DFT results

Calculations on Ti5NbAl6 [Immm] with PET-OMat-S (machine-learned potential) yield a lowest optical phonon at the zone centre (negative if imaginary) of 87.54 cm⁻¹.
With DFT-PBEsol, we obtain for MgLu2TiO6 [R-3] a lowest optical phonon at the zone centre (negative if imaginary) of 107.1 cm⁻¹.
With MACE-MPA-0 (machine-learned potential), we obtain for In2Ga3P4As [Imm2] a lowest optical phonon at the zone centre (negative if imaginary) of 58.37 cm⁻¹.
With MACE-MPA-0+D3(BJ) (machine-learned potential), we obtain for InGa5Te3Se3 [Cm] a lowest optical phonon at the zone centre (negative if imaginary) of 37.37 cm⁻¹.
Calculations on Pb5SSe3Te [I4mm] with PET-OMat-S (machine-learned potential) yield a lowest optical phonon at the zone centre (negative if imaginary) of -52.82 cm⁻¹.
Calculations on SrCaPtAu [F-43m] with DFT (LDA) yield a lowest optical phonon at the zone centre (negative if imaginary) of 68.95 cm⁻¹.
Calculations on BaZnGa [P6_3/mmc] with PET-OMat-S (machine-learned potential) yield a lowest optical phonon at the zone centre (negative if imaginary) of 46.33 cm⁻¹.
With PET-OMat-S (machine-learned potential), we obtain for MgRh2Zn2 [P4/mbm] a lowest optical phonon at the zone centre (negative if imaginary) of 40.77 cm⁻¹.
Calculations on Pd6NiAl2 [Fmmm] with PET-OMat-S (machine-learned potential) yield a lowest optical phonon at the zone centre (negative if imaginary) of 94.00 cm⁻¹.
Calculations on Rh2Ni3 [Immm] with DFT-PBEsol yield a lowest optical phonon at the zone centre (negative if imaginary) of 109.1 cm⁻¹.
Calculations on TiPd2Sn [I4/mmm] with PET-OMat-S (machine-learned potential) yield a lowest optical phonon at the zone centre (negative if imaginary) of 94.24 cm⁻¹.
With MACE-MPA-0 (machine-learned potential), we obtain for Ta4AuSiC2 [P-6m2] a lowest optical phonon at the zone centre (negative if imaginary) of 52.42 cm⁻¹.
With MACE-MPA-0 (machine-learned potential), we obtain for V8Au [I4/mmm] a lowest optical phonon at the zone centre (negative if imaginary) of 92.56 cm⁻¹.
Calculations on Ba4PoI4 [C2/m] with DFT-PBEsol yield a lowest optical phonon at the zone centre (negative if imaginary) of 31.45 cm⁻¹.
With DFT-PBEsol, we obtain for Ca3Ag2Ge4 [C2/m] a lowest optical phonon at the zone centre (negative if imaginary) of 36.70 cm⁻¹.
Calculations on Ti2V3C4 [C2/m] with PET-OMAD-S (machine-learned potential) yield a lowest optical phonon at the zone centre (negative if imaginary) of 201.6 cm⁻¹.